DFT results

## a-SiO2 with a surface OH coverage of 4.1 per nm², reaction [C4H9O3P]H* + Hf(OtBu)4 → [C4H9O3P]Hf(OtBu)3* + tBuOH (Hf(OtBu)4 = tetrakis(tert-butoxo)hafnium) at a full inhibitor layer of butylphosphonic acid (bound by BuPO3H2 + OH* → PC4H10O3* + H2O; 3.4 per nm²), less one molecule per cell,, surface cell area 1.45 nm², p = 10 Pa
transition-state theory on ωB97M-V//r2SCAN+rVV10 results
remark: not checked against measurements; a chelated product may be lower; an upper limit; one patch of a glass that a learned potential made; the slab has a lower form; with estimated vibrations
common logarithm of k_des in s⁻¹ for the volatile product at 250 °C: 12.6

## a-HfO2 with a surface OH coverage of 6.7 per nm², reaction O-H* + InCp → O-In* + CpH (InCp = (cyclopentadienyl)indium) at a full inhibitor layer of (dimethylamino)trimethylsilane (bound by SiMe3(NMe2) + H* → SiC3H9* + C2H7N; 2.5 per nm²), surface cell area 1.19 nm², p = 10 Pa
transition-state theory on r2SCAN+rVV10 results
remark: not checked against measurements; one patch of a glass that a learned potential made; with estimated vibrations
common logarithm of k_des in s⁻¹ for the volatile product at 250 °C: 12.1
log10 of the fraction of impinging molecules that react at 250 °C: -8.8